When a nitrogen dopant on an oxygen site (NO) (site 6 of 7) in triclinic TaLa3O7 (No. 2) (1 in 28) is calculated with PBEsol (remark: doubtful: two programs disagree under PBEsol), the largest spin moment on one atom is 0.618 μB.
We ran r2SCAN+SOC on tetragonal Mo8Ti (No. 139) and found that its energy of formation is -0.08 eV per atom.